When boron nitride [P6$_3$mc] (wurtzite structure, in shear on (0001) along [1-100], other stresses relaxed) is calculated with r2SCAN meta-GGA (remark: past the first instability in r2SCAN), the B-N bond length (most elongated bond of this type) under a shear strain of 28% is 1.742 Å, the B-N bond length (most elongated bond of this type) under a shear strain of 31.5% is 1.782 Å and the B-N bond length (most elongated bond of this type) under a shear strain of 32.4% is 1.792 Å.